rhombohedral RuNi (R3̄m), +3% biaxial strain in the (0001) plane by r2SCAN → volume 12.7 Å^3/atom